Calculated properties

## aqueous In-P scission with HF as the etching species (In(OH)2(H2O)-PH2 cluster for InP), 6 additional explicit H₂O, etchant at 1 mol L⁻¹, path starting with binding of the new group at the metal center
PBE0-D3(BJ)/SMD//B3LYP-D4 results
remark: this method missed its lab check; includes the metal's uptake of water; the metal may hold too few waters
Gibbs free energy of the reactant complex relative to the separated reactants at 25 °C: -35.7 kJ/mol
Gibbs free energy of the first transition state (H transfer) relative to the separated reactants at 25 °C: 33.7 kJ/mol
Gibbs free energy of Int-1 referenced to reactants at infinite separation, bond whole, no new group besides water on the metal, T = 25 °C: 10.7 kJ/mol
Gibbs energy of the second transition state relative to the separated reactants, In–F forms and In–O breaks, 25 °C: 39.5 kJ/mol
G(INT2) − G(separated reactants) at 25 °C (bond intact, new non-aqua ligand on the metal): -2.3 kJ/mol
Gibbs energy ΔG of the post-reactive complex relative to the reactants at infinite separation (25 °C): 0.9 kJ/mol

## gaseous YCl2(OiPr), name: dichloro(isopropoxo)yttrium
binary-encounter-Bethe (BEB) theory on G0W0 levels//ωB97X-D3(BJ) results
remark: not checked against measurements
Maxwellian-averaged ionization rate coefficient at an electron temperature of 2 eV: 4.5e-16 m³/s
Maxwellian-averaged ionization rate coefficient at an electron temperature of 3 eV: 4.2e-15 m³/s
Maxwellian-averaged ionization rate coefficient at an electron temperature of 5 eV: 2.9e-14 m³/s
Maxwellian-averaged ionization rate coefficient at an electron temperature of 10 eV: 1.5e-13 m³/s

## amorphous In-Ga-Zn-O (In:Ga:Zn = 5:1:6), In atom (neighbours O at 2.11, 2.16, 2.18, 2.18 and 2.37 Å; H at 1.83 Å; nearest metal Zn at 3.09 Å; 1.83 Å from the defect) at interstitial H (charge -1; as H on metal; nearest metals In at 1.8 Å, Ga at 2.2 Å, Zn at 2.6 Å, Zn at 2.7 Å and Ga at 2.9 Å)
LAK on r2SCAN geometries results
remark: such values missed their lab check, which had only other elements; a learned potential made the glass; usually not the lowest form at this charge; the sign means little, as η is near 1
C_Q(¹¹⁵In): -221 MHz
EFG asymmetry parameter η: 0.89

## rocksalt MgO, Sn(i) diffusion, path: the lowest for long-range travel, charge +2
DFT (r2SCAN) results
remark: not checked against measurements
migration barrier: 1.75 eV
migration volume ΔVm = ∂Em/∂P: 5.0 Å^3
biaxial strain sensitivity of the activation energy for migration, (001) plane, tension positive, signed minimum over orientations: -270 meV/%
rate of change of the diffusion barrier with equibiaxial tensile strain in the (001) plane, highest value over orientations: 27 meV/%
lower limit over orientations of the slope of hopping barrier versus tensile strain, uniaxial loading along [110]: -195 meV/%
(∂Em/∂ε)_max over orientations, uniaxial stress along [110], tension positive: 13 meV/%

## additional ruthenium atom in the amorphous ZrSiO4 matrix, charge state q = +4, electron chemical potential at midgap, average over the cells' most stable sites
HSE06 on r2SCAN geometries results
remark: not checked against measurements; a learned potential made the glass
solution energy relative to a free Ru atom: -1.55 eV

## normal near-interfacial Si-Si bond (N added) in SiO2-on-Si(001) model 3, d_int = 1.6 Å (in Si, from interface #1)
HISS results
remark: one site in one model; the defect moves or rebonds away from this site; not checked against measurements
detachment energy of nitrogen as a free atom, with the charge state staying at +1: 8.04 eV
dissociation energy to release a free N atom with the Fermi level at the VBM of Si (positive if bound): 7.16 eV
binding energy relative to an isolated N atom with the Fermi level at Si midgap (positive = bound): 6.46 eV

## Ga on As's site near the interface of HfO2 on GaAs(110), 1.1 Å into the GaAs from interface 1, the upper (110) face of GaAs against HfO2, at a site bonded to 3 Ga + 1 Hf
hybrid DFT (HSE06) results
remark: one site in one model
total spin magnetization in charge state +2: 0.00 μ_B
nearest-neighbour distance of the Ga atom (Ga–Ga), q = +2: 2.436 angstrom
IAO charge of the Ga atom, charge state +2: 0.21 e

## 3C-SiC (space group F-43m, no. 216), Ag(Si), 3C polytype, charge -2, spin 1/2, about C3v symmetry, nucleus: Si with 4 C at 1.87 to 1.89 Å, 4.6 Å from the atom with the most spin, mean of 3 alike
hybrid DFT (HSE06) results
spin density integrated over the atom's Voronoi cell: 0.003 electrons
Np↑ − Np↓ in the atom's PAW sphere: 0.002 electrons
d-projected spin magnetization within the atom's PAW sphere: 0.001 electrons

## monoclinic HfO2 (space group P21/c), C on O's site next to Ti on Hf's site, charge -2, on the O site with 4 Hf at 2.14 to 2.25 Å
DFT (r2SCAN) results
partial charge q from Bader analysis of one O atom 2.3 Å away from the defect center, the lower in signed value of 2 types there: -1.33 e
Bader charge of one O atom 2.3 Å from the defect center (higher value of the 2 types at that distance): -1.26 e
Bader charge of one O atom 2.4 Å from the defect center: -1.32 e
Bader charge of one O atom 2.6 Å from the defect center: -1.28 e
Bader charge of one Hf atom 2.6 Å from the defect center: 2.52 e
Bader charge of one Hf atom 2.7 Å from the defect center: 2.53 e

## indium zinc oxide (amorphous, 5 In per 1 Zn), In atom (bonded to 6 O; 2.97 Å from the defect) at an O vacancy holding two H (charge +2; as one H on metal and a hydroxyl; the missing O was bonded to 3 In; nearest metals In at 1.9 Å, In at 2.2 Å, In at 2.7 Å, In at 3.1 Å and In at 3.3 Å)
DFT (r2SCAN) results
remark: not checked against measurements; a learned potential made the glass; without the cell's charged background, about 0.2 eV higher per unit of positive charge; with the core hole its sign may differ
In 1s BE shift (initial state only) vs. mean In BE of the defect-free film: -0.01 eV
initial-state In 1s core-level binding energy shift relative to the same atom in the defect-free structure: 0.19 eV

## C_Ga near the Al2O3/In0.5Ga0.5As(001) heterointerface on the cation-terminated face, 2.9 Å into In0.5Ga0.5As from interface 1 (cation-terminated top (001) face of In0.5Ga0.5As, in contact with Al2O3)
HISS results
remark: one site in one model; one charge is only metastable; includes a wider rearrangement of the stack; the defect moves or rebonds away from this site; the same calculation in HSE06 missed its lab check
defect transition level (+2/+1) above EV of In0.5Ga0.5As: -0.06 eV
defect transition level (+1/0) above EV of In0.5Ga0.5As: 0.86 eV
defect transition level (+1/-1) above EV of In0.5Ga0.5As: 1.01 eV
defect transition level (0/-1) above EV of In0.5Ga0.5As: 1.15 eV

## orthorhombic (oIII, Pca2_1) ZrO2 with 3.12% of its oxygen sites left vacant without charge compensation, (111) film, 0% biaxial strain, Zr32O62 supercell, uniform switching with O crossing the cation planes via Pbcm
r2SCAN+rVV10 results
volume per cation at the transition state: 33.04 Å^3
computed energy band gap (at the transition state): 1.9 eV